DFT results

At the PBEsol level, Ti doping on the Al site in an amorphous Al2O3 capacitor stack with Ru(0001) electrodes on both sides (site coordinated to 3 O and 2 Ru, 2.3 Å from the electrode's surface plane at interface 1, 10.5×10¹³ cm⁻²) (remark: one site in one model; another form of the defect shifts it differently; only its sign was checked against measurements) shows an electron barrier shift (positive for an increase in effective work function) of -0.15 eV.